With PBEsol on HSE06 geometries, we obtain for interstitial H (charge -1; 1.0 Å into the amorphous GeO2 from the interface; nearest its centre are H at 0.0 Å, O at 1.0 Å and Ge at 2.0 Å) in a stack of GeO₂/Ge(001) (remark: atoms' shifts narrowly missed their lab check; one small model of the interface; includes a wider rearrangement of the stack; atoms move off their sites; the H stays a proton, with its electrons on the stack's own atoms) a defect-induced O 1s core-level binding energy shift (initial-state approximation, single atom at 3.0 Å from the defect centre, 2nd highest in value of 3 groups there) of -0.36 eV, a defect-induced O 1s core-level binding energy shift (initial-state approximation, single atom at 3.0 Å from the defect centre, highest-valued of 3 groups there) of -0.29 eV, a defect-induced O 1s core-level binding-energy shift without final-state effects, for an individual atom 3.2 Å from the defect centre of 0.06 eV, a defect-induced O 1s core-level binding-energy shift without final-state effects, for an individual atom 3.3 Å from the defect centre of -0.16 eV, a defect-induced O 1s core-level binding-energy shift without final-state effects, for an individual atom 3.4 Å from the defect centre of -0.02 eV and a defect-induced Ge 2p core-level binding-energy shift without final-state effects, for an individual atom 3.5 Å from the defect centre of -0.39 eV.
Calculations on an O vacancy (charge +2; 2.0 Å into the amorphous HfO2 from the interface; nearest its centre are O at 2.2 Å, O at 2.2 Å and Hf at 2.3 Å) in a stack of amorphous HfO₂ film on amorphous InGa₃Zn₂O₈ with PBEsol on HSE06 geometries (remark: atoms' shifts narrowly missed their lab check; one small model of the interface) yield a defect-induced O 1s XPS binding energy shift in the initial-state approximation for the one atom of the lower-valued of 2 types located 2.2 Å from the center of the defect of 0.43 eV, a defect-induced chemical shift of the oxygen 1s binding energy (initial state, one atom, higher-valued of 2 environments at 2.2 Å from the defect centre) of 0.61 eV, a defect-induced Hf 4f core-level binding-energy shift without final-state effects, for an individual atom 2.3 Å from the defect centre of 0.51 eV, a defect-induced Hf 4f core-level binding-energy shift without final-state effects, for an individual atom 2.4 Å from the defect centre of 0.32 eV, a defect-induced ΔEB(O 1s) (initial state, one atom 2.5 Å from the defect center, 3rd highest of 3 distinct values there) of 0.37 eV and a defect-induced O 1s core-level binding energy shift (initial-state approximation, single atom at 2.5 Å from the defect centre, 2nd highest in value of 3 groups there) of 0.50 eV.
Calculations on Sn on Ga's site with added H (charge 0; 1.1 Å into the amorphous InGa3Zn2O8 from the interface; nearest its centre are O at 1.1 Å, H at 1.9 Å and Sn at 1.9 Å) in a stack of amorphous Al₂O₃ film on amorphous InGa₃Zn₂O₈ with PBEsol on HSE06 geometries (remark: atoms' shifts narrowly missed their lab check; one small model of the interface) yield a defect-induced O 1s core-level binding-energy shift without final-state effects, for an individual atom 1.1 Å from the defect centre of 0.31 eV, a defect-induced Zn 2p core-level binding-energy shift without final-state effects, for an individual atom 2.0 Å from the defect centre of 0.22 eV, a defect-induced O 1s core-level binding-energy shift without final-state effects, for an individual atom 2.4 Å from the defect centre of -0.14 eV, a defect-induced O 1s core-level binding-energy shift without final-state effects, for an individual atom 2.5 Å from the defect centre of 0.03 eV, a defect-induced Ga 2p core-level binding-energy shift without final-state effects, for an individual atom 2.5 Å from the defect centre of -0.13 eV and a defect-induced O 1s XPS binding energy shift in the initial-state approximation for the one atom of the lower-valued of 2 types located 2.7 Å from the center of the defect of -0.02 eV.
Calculations on an O dangling bond (backed by three Hf) (charge 0; spin moment 1 μB; 2.0 Å into the amorphous HfO2 from the interface; nearest its centre are O at 0.0 Å, Hf at 2.1 Å and Hf at 2.2 Å) in a stack of amorphous HfO2 on monolayer MoS2 with PBEsol on HSE06+D3(BJ) geometries (remark: atoms' shifts narrowly missed their lab check; one small model of the interface; the carrier is trapped on other atoms nearby) yield a defect-induced O 1s XPS binding energy shift in the initial-state approximation for the one atom of the lower-valued of 2 types located 2.9 Å from the center of the defect of -0.10 eV, a defect-induced chemical shift of the oxygen 1s binding energy (initial state, one atom, higher-valued of 2 environments at 2.9 Å from the defect centre) of 0.07 eV, a defect-induced O 1s core-level binding-energy shift without final-state effects, for an individual atom 3.0 Å from the defect centre of -0.05 eV, a defect-induced O 1s XPS binding energy shift in the initial-state approximation for the one atom of the lower-valued of 2 types located 3.1 Å from the center of the defect of 0.35 eV, a defect-induced chemical shift of the oxygen 1s binding energy (initial state, one atom, higher-valued of 2 environments at 3.1 Å from the defect centre) of 1.42 eV and a defect-induced O 1s core-level binding-energy shift without final-state effects, for an individual atom 3.2 Å from the defect centre of -0.01 eV.
With PBEsol on HSE06 geometries, we obtain for an O vacancy (charge +2; 0.2 Å into the amorphous InGaZnO4 from the interface; nearest its centre are O at 1.7 Å, Al at 2.1 Å and Zn at 2.3 Å) in a stack of amorphous Al₂O₃ film on amorphous InGaZnO₄ (remark: atoms' shifts narrowly missed their lab check; one small model of the interface; includes a wider rearrangement of the stack) a defect-induced O 1s core-level binding-energy shift without final-state effects, for an individual atom 1.7 Å from the defect centre of -0.57 eV, a defect-induced Al 2p core-level binding-energy shift without final-state effects, for an individual atom 2.1 Å from the defect centre of -0.06 eV, a defect-induced Zn 2p core-level binding-energy shift without final-state effects, for an individual atom 2.3 Å from the defect centre of 0.84 eV, a defect-induced O 1s core-level binding-energy shift without final-state effects, for an individual atom 2.5 Å from the defect centre of 0.60 eV, a defect-induced Al 2p core-level binding-energy shift without final-state effects, for an individual atom 2.6 Å from the defect centre of -0.01 eV and a defect-induced Ga 2p core-level binding-energy shift without final-state effects, for an individual atom 2.7 Å from the defect centre of 0.81 eV.
Calculations on interstitial H (charge +1; 4.1 Å into the amorphous ZrO2 from the interface; nearest its centre are H at 0.0 Å, O at 1.0 Å and O at 2.3 Å) in a stack of amorphous ZrO₂ film on amorphous Al₂O₃ with PBEsol on HSE06 geometries (remark: atoms' shifts narrowly missed their lab check; one small model of the interface) yield a defect-induced chemical shift of the oxygen 1s binding energy (initial state, one atom, higher-valued of 2 environments at 3.4 Å from the defect centre) of 0.13 eV, a defect-induced O 1s core-level binding-energy shift without final-state effects, for an individual atom 3.5 Å from the defect centre of 0.20 eV and a defect-induced Zr 3d core-level binding-energy shift without final-state effects, for an individual atom 3.6 Å from the defect centre of 0.12 eV.
With PBEsol on HSE06 geometries, we obtain for interstitial H (charge +1; 5.6 Å into the amorphous HfO2 from the interface; nearest its centre are H at 0.0 Å, O at 1.0 Å and O at 1.8 Å) in a stack of amorphous HfO₂ film on amorphous In₃GaZn₂O₈ (remark: atoms' shifts narrowly missed their lab check; one small model of the interface) a defect-induced O 1s core-level binding-energy shift without final-state effects, for an individual atom 1.0 Å from the defect centre of 1.26 eV, a defect-induced O 1s core-level binding-energy shift without final-state effects, for an individual atom 1.8 Å from the defect centre of 0.34 eV, a defect-induced Hf 4f core-level binding-energy shift without final-state effects, for an individual atom 2.3 Å from the defect centre of 0.44 eV, a defect-induced O 1s core-level binding-energy shift without final-state effects, for an individual atom 2.4 Å from the defect centre of 0.16 eV, a defect-induced Hf 4f core-level binding-energy shift without final-state effects, for an individual atom 2.5 Å from the defect centre of 0.16 eV and a defect-induced O 1s core-level binding-energy shift without final-state effects, for an individual atom 2.7 Å from the defect centre of 0.16 eV.
With PBEsol on HSE06 geometries, we obtain for a Si dangling bond (backed by three Si, a centre of the Pb family) with added NH2 (charge 0; 0.1 Å into the amorphous SiO2 from the interface; nearest its centre are N at 0.2 Å, H at 1.1 Å and H at 1.1 Å) in a stack of SiO2 on Si(001) (model 3) (remark: atoms' shifts narrowly missed their lab check; one small model of the interface) a defect-induced O 1s core-level binding-energy shift without final-state effects, for an individual atom 3.4 Å from the defect centre of 0.07 eV, a defect-induced O 1s core-level binding-energy shift without final-state effects, for an individual atom 3.5 Å from the defect centre of 0.17 eV, a defect-induced Si 2p core-level binding-energy shift without final-state effects, for an individual atom 3.5 Å from the defect centre of 0.06 eV, a defect-induced O 1s core-level binding-energy shift without final-state effects, for an individual atom 3.8 Å from the defect centre of 0.04 eV, a defect-induced Si 2p core-level binding-energy shift without final-state effects, for an individual atom 3.9 Å from the defect centre of 0.06 eV and a defect-induced O 1s core-level binding-energy shift without final-state effects, for an individual atom 3.9 Å from the defect centre of -0.02 eV.
With PBEsol on HSE06 geometries, we obtain for an O vacancy with added N (charge +2; spin moment 1 μB; 0.6 Å into the amorphous InGaZn4O7 from the interface; nearest its centre are N at 0.0 Å, O at 1.3 Å and Ga at 1.9 Å) in a stack of amorphous Al2O3 on amorphous InGaZn4O7 (remark: atoms' shifts narrowly missed their lab check; one small model of the interface; includes a wider rearrangement of the stack) a defect-induced O 1s XPS binding energy shift in the initial-state approximation for the one atom of the lower-valued of 2 types located 3.4 Å from the center of the defect of 0.15 eV, a defect-induced chemical shift of the oxygen 1s binding energy (initial state, one atom, higher-valued of 2 environments at 3.4 Å from the defect centre) of 0.23 eV, a defect-induced Al 2p core-level binding-energy shift without final-state effects, for an individual atom 3.5 Å from the defect centre of 0.19 eV and a defect-induced O 1s core-level binding-energy shift without final-state effects, for an individual atom 3.5 Å from the defect centre of 0.21 eV.
With PBEsol on HSE06 geometries, we obtain for a Si dangling bond (backed by two N and one O) with As in place of the Si (charge 0; 0.4 Å into the amorphous Si3N4 from the interface; nearest its centre are As at 0.0 Å, O at 1.8 Å and N at 1.8 Å) in a stack of SiO₂-covered Si₃N₄ (remark: atoms' shifts narrowly missed their lab check; one small model of the interface) a defect-induced O 1s XPS binding energy shift in the initial-state approximation for the one atom of the lower-valued of 2 types located 3.0 Å from the center of the defect of -0.01 eV, a defect-induced chemical shift of the oxygen 1s binding energy (initial state, one atom, higher-valued of 2 environments at 3.0 Å from the defect centre) of 0.14 eV, a mean defect-induced chemical shift of the oxygen 1s binding energy (initial state, 2 atoms at 3.3 Å from the defect centre) of 0.05 eV, a defect-induced N 1s core-level binding-energy shift without final-state effects, for an individual atom 3.3 Å from the defect centre of -0.06 eV, a defect-induced Si 2p core-level binding-energy shift without final-state effects, for an individual atom 3.3 Å from the defect centre of 0.04 eV and a defect-induced Si 2p core-level binding-energy shift without final-state effects, for an individual atom 3.6 Å from the defect centre of 0.08 eV.
Calculations on an O vacancy (charge +2; 3.2 Å into the amorphous HfO2 from the interface; nearest its centre are Hf at 2.3 Å, Hf at 2.4 Å and O at 2.5 Å) in a stack of HfO₂/Si(001) with PBEsol on HSE06 geometries (remark: atoms' shifts narrowly missed their lab check; one small model of the interface) yield a defect-induced O 1s core-level binding energy shift (initial-state approximation, single atom at 2.8 Å from the defect centre, 2nd highest in value of 3 groups there) of 0.59 eV, a defect-induced O 1s core-level binding energy shift (initial-state approximation, single atom at 2.8 Å from the defect centre, highest-valued of 3 groups there) of 0.76 eV, a defect-induced O 1s core-level binding-energy shift without final-state effects, for an individual atom 2.9 Å from the defect centre of 0.62 eV, a defect-induced O 1s core-level binding-energy shift without final-state effects, for an individual atom 3.0 Å from the defect centre of 0.58 eV, a defect-induced O 1s core-level binding-energy shift without final-state effects, for an individual atom 3.1 Å from the defect centre of 0.38 eV and a defect-induced O 1s XPS binding energy shift in the initial-state approximation for the one atom of the lower-valued of 2 types located 3.2 Å from the center of the defect of 0.46 eV.
Calculations on an O vacancy (charge +2; 4.3 Å into the amorphous Al2O3 from the interface; nearest its centre are O at 1.4 Å, Al at 1.9 Å and Al at 2.0 Å) in a stack of Al2O3 on Si(001) with PBEsol on HSE06 geometries (remark: atoms' shifts narrowly missed their lab check; one small model of the interface; includes a wider rearrangement of the stack; an unsure alignment) yield a defect-induced chemical shift of the oxygen 1s binding energy (initial state, one atom, higher-valued of 2 environments at 3.1 Å from the defect centre) of 0.76 eV, a defect-induced O 1s XPS binding energy shift in the initial-state approximation for the one atom of the lower-valued of 2 types located 3.2 Å from the center of the defect of 0.12 eV, a defect-induced chemical shift of the oxygen 1s binding energy (initial state, one atom, higher-valued of 2 environments at 3.2 Å from the defect centre) of 0.62 eV, a defect-induced O 1s core-level binding-energy shift without final-state effects, for an individual atom 3.5 Å from the defect centre of 0.39 eV and a defect-induced Al 2p core-level binding-energy shift without final-state effects, for an individual atom 3.6 Å from the defect centre of 0.28 eV.